- thermal ALD of TaSi2 on Si-terminated TaSi2(10-12) from Ta((CH3)3CN)(N(CH3)2)3, then SiH3CH3, doses: 10 Pa for 2 s then 100 Pa for 10 s, with 5 s purges: a mean-field microkinetic model on rev-vdW-DF2 (worse than guessing on published processes) (remark: this model missed its lab check; growth from the precursor alone may be false; the model has no sink for the precursor's carbon, so any that stays limits growth; saturation is unsure, as dense layers rebuild the surface; no growth of TaSi2, with solid Si3N4 favoured; that may be false, as this functional puts deposition too far uphill) net Si growth per cycle (300 °C) 0.00 atoms/nm², net Ta growth per cycle (300 °C) 0.00 atoms/nm²
- thermal ALD of TiSi2 on Si-terminated C54-TiSi2(111) from Ti(CH3)2Cp2, then SiCl4, then H2, doses: 10 Pa for 2 s then 100 Pa for 10 s then 100 Pa for 10 s, with 5 s purges: a mean-field microkinetic model on rev-vdW-DF2 (worse than guessing on published processes) (remark: this model missed its lab check; the model has no sink for the precursor's carbon, so any that stays limits growth; saturation is unsure, as dense layers rebuild the surface; no growth of TiSi2, with solid TiC favoured; that may be false, as this functional puts deposition too far uphill; not yet steady) net Si growth per cycle (200 °C) 0.0091 atoms/nm², net Ti growth per cycle (200 °C) -0.0086 atoms/nm²
- thermal ALD of WSi2 on Si-terminated tetragonal WSi2(112) from W((CH3)3CN)2(N(CH3)2)2, then SiH4, then H2, doses: 10 Pa for 2 s then 100 Pa for 10 s then 100 Pa for 10 s, with 5 s purges: a mean-field microkinetic model on rev-vdW-DF2 (worse than guessing on published processes) (remark: this model missed its lab check; growth from the precursor alone may be false; the model has no sink for the precursor's carbon, so any that stays limits growth; saturation is unsure, as dense layers rebuild the surface; no growth of WSi2, with solid Si3N4 favoured; that may be false, as this functional puts deposition too far uphill; not yet steady) net Si growth per cycle (200 °C) 0.00 atoms/nm², net W growth per cycle (200 °C) 0.00 atoms/nm², net Si growth per cycle (300 °C) 0.00 atoms/nm², net W growth per cycle (300 °C) 0.00 atoms/nm²